DFT results

r2SCAN predicts that a (110) film of PdAl2 (about 15 Å thick) has an electronic density of states near the Fermi level (within about 0.2 eV) of 0.382 states/eV per atom.
HSE06 predicts that AlIn3P3As [Amm2] has a calculated E_g of 1.5 eV.
HSE06 gives the (010) surface of Cd3S2Se [Fdd2] (12.5 Å film) an ionization potential (IP) of 6.5 eV.
PBEsol gives a TiCdNa2O4(1 0 0) slab [I-4] (5.1 Å film) a specific surface energy of 0.7 J/m².